First-principles data

Formula; Case; Functional; Remark; ΔE relative to the polar Pca2_1 film [meV per formula unit]
HfO₂, tetragonal, S.G. P42/nmc; on a (101) polar-phase template at +2% epitaxial strain, each phase in its own minimum-energy orientation; GGA-PBEsol; "the same calculation in r2SCAN+rVV10 missed its lab check; the tetragonal cell is distorted, and is tetragonal only on average"; 50.9
polar orthorhombic (Pca21) ZrO₂ with Y on 6.25% of the cation sites and compensating vacancies on 1.56% of the O sites; epitaxially strained to the (111) plane of the polar phase at 0% biaxial strain, in its own lowest-energy orientation, single Zr₃₀Y₂O₆₃ SQS; r²SCAN; not checked against measurements; 0.0
P21/c phase of Hf₀.₅Zr₀.₅O₂; epitaxially strained to the (111) plane of the polar phase at -1% biaxial strain, in its own lowest-energy orientation, single Hf₁₆Zr₁₆O₆₄ SQS; HSE06 on r2SCAN+rVV10 geometries; "not checked against measurements; the monoclinic phase is strongly distorted"; -1.8
monoclinic (P21/c) Hf0.5Zr0.5O2 with La on 6.25% of the cation sites and compensating vacancies on 1.56% of the O sites; clamped to the polar phase's (001) plane at -3% biaxial strain, in its own lowest orientation, one quasi-random Hf15Zr15La2O63 cell; r²SCAN; not checked against measurements; -15.5
antipolar orthorhombic Pbca Hf₀.₅Zr₀.₅O₂ with a gallium cation fraction of 6.25% and a compensating oxygen-vacancy concentration of 1.56% of O sites; epitaxially strained to the (001) plane of the polar phase at +2% biaxial strain, in its own lowest-energy orientation, single Hf₁₅Zr₁₅Ga₂O₆₃ SQS; r²SCAN; not checked against measurements; 2.5
antipolar orthorhombic Pbca HfO₂ with an aluminum cation fraction of 6.25% and a compensating oxygen-vacancy concentration of 1.56% of O sites; epitaxially strained to the (001) plane of the polar phase at -2% biaxial strain, in its own lowest-energy orientation, single Hf₃₀Al₂O₆₃ SQS; DFT-LDA; not checked against measurements; -27.2
cerium-doped Hf₀.₅Zr₀.₅O₂, antipolar orthorhombic phase (Pbca), dopant concentration 6.25% of cation sites; epitaxially strained to the (111) plane of the polar phase at +2% biaxial strain, in its own lowest-energy orientation, single Hf₁₅Zr₁₅Ce₂O₆₄ SQS; DFT-LDA; not checked against measurements; -8.5
monoclinic (P21/c) ZrO2 with Ti on 6.25% of the cation sites; clamped to the polar phase's (111) plane at -2% biaxial strain, in its own lowest orientation, one quasi-random Zr30Ti2O64 cell; r²SCAN; "not checked against measurements; the monoclinic phase is strongly distorted"; -22.1
tetragonal (P42/nmc) Hf0.5Zr0.5O2 with Si on 6.25% of the cation sites; clamped to the polar phase's (001) plane at -3% biaxial strain, in its own lowest orientation, one quasi-random Hf15Zr15Si2O64 cell; r²SCAN; "the same calculation in r2SCAN+rVV10 missed its lab check; the tetragonal cell is distorted, and is tetragonal only on average"; -51.3
monoclinic (P21/c) Hf0.5Zr0.5O2 with Ge on 6.25% of the cation sites; clamped to the polar phase's (001) plane at -2% biaxial strain, in its own lowest orientation, one quasi-random Hf15Zr15Ge2O64 cell; HSE06 on r2SCAN+rVV10 geometries; not checked against measurements; -55.0
Ce-doped t-ZrO₂ (P42/nmc, 6.25% Ce on cation sites); epitaxially strained to the (001) plane of the polar phase at -2% biaxial strain, in its own lowest-energy orientation, single Zr₃₀Ce₂O₆₄ SQS; r²SCAN; the same calculation in r2SCAN+rVV10 missed its lab check; 11.7
polar orthorhombic (Pca21) HfO₂ with Ca on 3.12% of the cation sites and compensating vacancies on 1.56% of the O sites; epitaxially strained to the (111) plane of the polar phase at +3% biaxial strain, in its own lowest-energy orientation, single Hf₃₁CaO₆₃ SQS; DFT-LDA; not checked against measurements; 0.0